DFT results

Task: estimate the r²SCAN result for the Sr-Si pair (Sr_La–Si_Al) in rhombohedral lanthanum aluminum oxide [R3̄c, #167] (q = 0, point group C1).
Answer: average distance between the defect Si atom and 6 neighboring O atoms 1.814 Å and total spin magnetic moment 0 Bohr magnetons